First-principles data

With hybrid DFT (HSE06), we obtain for the point defect Kᵢ in stibnite Sb₂S₃ (remark: this charge state isn't settled) a distance from the K atom to its nearest neighbour, S (charge -1) of 2.85 Å.